Mo(110) at a terrace loading of 8.0 O/nm², etch step *MoO + *O → MoO2(g) (the Mo is an adatom, and takes O from the terrace), lateral cell area of 1.12 nm²; transition-state theory on r2SCAN+rVV10 (remark: not checked against measurements; the products lie above the transition state); log10 of the rate constant of crossing the barrier in s⁻¹ (from the start of the path, 25 °C) 4.2; log10 of the rate constant of crossing the barrier in s⁻¹ (from the start of the path, 250 °C) 8.2; log10 of the rate constant of crossing the barrier in s⁻¹ (from the start of the path, 600 °C) 10.3
H-covered Si(100)-(2×1) at 1 ML (one H per dimer atom), reaction Si-H* + InMe3 → Si-InMe2* + CH4 (ligand exchange on a hydrogen-ended surface), 1.18 nm² slab cell; transition-state theory on HSE06-D3(BJ)//r2SCAN+rVV10 (remark: not checked against measurements); log10 of the rate constant of crossing the barrier in s⁻¹ (from the adsorbed state, 300 °C) 3.0; log10 of the rate constant of crossing the barrier in s⁻¹ (from the adsorbed state, 400 °C) 4.4
amorphous AlF3, ligand transfer F* + Si(CH3)4 → CH3* + SiF(CH3)3, which hands CH3 to a top Al atom (originally bonded to 5 F), 1.39 nm² cell; transition-state theory on ωB97M-V//r2SCAN+rVV10 (remark: r2SCAN+rVV10 missed its lab check on barriers; a lower path may exist; one site of one small amorphous model); log10 of the rate constant of crossing the barrier in s⁻¹ (from the adsorbed state, 150 °C) -10.7; log10 of the rate constant of crossing the barrier in s⁻¹ (from the adsorbed state, 250 °C) -6.4; log10 of the rate constant of crossing the barrier in s⁻¹ (from the adsorbed state, 350 °C) -3.4
clean (001) surface of silicon with 2×1 periodicity, reaction AsH3(g) → AsH2* + H* (dissociative adsorption; AsH2 goes to the Si atom and H to the P atom) at the two atoms of one dimer (bare Si and bare P), 2.36 nm² slab cell; transition-state theory on RPBE//r2SCAN+rVV10 (remark: r2SCAN+rVV10 missed its lab check on barriers; the adsorbed state is at another site); log10 of the rate constant of crossing the barrier in s⁻¹ (from the adsorbed state, 400 °C) 7.0; log10 of the rate constant of crossing the barrier in s⁻¹ (from the adsorbed state, 600 °C) 8.4; log10 of the rate constant of crossing the barrier in s⁻¹ (from the adsorbed state, 800 °C) 9.3
amorphous InGaZnO4 with 6.9 OH per nm², reaction O-AlCl2* + H2O → O-AlCl(OH)* + HCl (co-reactant's ligand exchange; following O-H* + AlCl3 → O-AlCl2* + HCl; the grafted Al is bonded to one O and one OH of the surface), 1.16 nm² cell; transition-state theory on rev-vdW-DF2//r2SCAN+rVV10 (remark: r2SCAN+rVV10 missed its lab check on barriers; a higher saddle may lie on the way; one patch of a glass that a learned potential made; the barrier may be largely the molecule's release from another site; the products lie above the transition state); log10 of the rate constant of crossing the barrier in s⁻¹ (from the adsorbed state, 300 °C) 5.6; log10 of the rate constant of crossing the barrier in s⁻¹ (from the adsorbed state, 400 °C) 6.6
otherwise clean Si0.25Ge0.75(001)-2×1 with its in-plane lattice constant fixed to that of Si (strain −3.0%), reaction Cl* + H* → HCl(g) (recombinative desorption) at the two atoms of one dimer (Si-Cl and Si-H), 2.36 nm² slab cell; transition-state theory on r2SCAN+rVV10 (remark: this method missed its lab check on barriers; one random arrangement of the alloy; the products lie above the transition state; the saddle may be that of another motion); log10 of the rate constant of crossing the barrier in s⁻¹ (300 °C) -7.5; log10 of the rate constant of crossing the barrier in s⁻¹ (400 °C) -4.2; log10 of the rate constant of crossing the barrier in s⁻¹ (500 °C) -1.7
H-covered Si(001)-2×1, with its top layer of Ge, reaction H* + H* → H2(g) (recombinative desorption; both atoms leave one Ge atom) with both atoms from the first of two neighbouring top atoms that aren't dimerised (GeH-H and GeH-H), 2.36 nm² slab cell; transition-state theory on ωB97M-V//r2SCAN+rVV10 (remark: r2SCAN+rVV10 missed its lab check on barriers); log10 of the rate constant of crossing the barrier in s⁻¹ (400 °C) 0.7; log10 of the rate constant of crossing the barrier in s⁻¹ (600 °C) 3.7; log10 of the rate constant of crossing the barrier in s⁻¹ (800 °C) 5.6; log10 of the rate constant of crossing the barrier in s⁻¹ (1000 °C) 6.9
(0001)-oriented α-Al2O3 with a hydroxylated surface, 15.3 bridge-bonded OH per nm², reaction O-MoF5* + H2O → O-MoF4(OH)* + HF (co-reactant's ligand exchange; following O-H* + MoF6 → O-MoF5* + HF; the grafted Mo is bonded to one O of the surface), 1.37 nm² slab cell; transition-state theory on RPBE//r2SCAN+rVV10 (remark: r2SCAN+rVV10 missed its lab check on barriers; the saddle may be that of another motion); log10 of the rate constant of crossing the barrier in s⁻¹ (from the adsorbed state, 300 °C) -0.8; log10 of the rate constant of crossing the barrier in s⁻¹ (from the adsorbed state, 400 °C) 0.8